Calculated properties

Q: What does HSE06 give for a Ti-site vacancy in tetragonal SrTiO₃ (charge -3, spin 1/2, about C1 symmetry, nucleus: Sr with 12 O at 2.60 to 3.05 Å, 3.05 Å from the atom with the most spin, mean of 2 alike) (remark: this charge is never the stable one; some of the distortion may be the host's own; the isotropic part lacks core polarization)?
A: The strontium-87 hyperfine tensor eigenvalue closest to zero is 0.46 MHz, the ⁸⁷Sr hyperfine principal value A2 (ordered by magnitude) is 0.99 MHz and the largest-magnitude principal value of the ⁸⁷Sr hyperfine tensor is 0.99 MHz.